Calculated properties

crystal	system	functional	remark	result
Al(CH3)2Cl adsorbed on Rh(100)	-	rev-vdW-DF2	some starts fell apart, so it may be short-lived	d_min(Al–Rh), adsorbate Al to surface Rh 2.43 angstrom; d_min(C–Rh), adsorbate C to surface Rh 2.15 angstrom; d_min(Cl–Rh), adsorbate Cl to surface Rh 2.57 angstrom; max. Al-C bond length (adsorbate) 2.35 angstrom; intramolecular Al–Cl bond length of the adsorbed species 2.23 angstrom
Al(CH₃)₃ adsorbed on the mixed aluminum/rhodium-terminated (110) face of RhAl already covered with 3.0 PF₃ species per square nanometer	1.01 nm² cell	rev-vdW-DF2	a bond is so stretched that an adsorbate may be little more than its pieces; an adsorbed state may be short-lived	d_min(Al–Rh), adsorbate Al to surface Rh 2.56 angstrom; shortest Al(adsorbate)–Al(surface) bond length 3.01 angstrom; d_min(C–Rh), adsorbate C to surface Rh 2.21 angstrom; max. Al-C bond length (adsorbate) 1.99 angstrom